Q: What does DFT-PBEsol give for Co substituting for Cu in Y3Cu4Si4 [C2/m] (1 in 12) (remark: doubtful)?
A: The total magnetic moment per cell is 0.248 μB and the highest spin moment of any atom is 0.183 μB.

Task: estimate the r2SCAN+D3(BJ) result for ordered Ta<sub>0.5</sub>Nb<sub>0.5</sub>Mo<sub>0.5</sub>W<sub>0.5</sub>Se<sub>4</sub> [Pm].
Answer: average volume per atom 21 Å^3/atom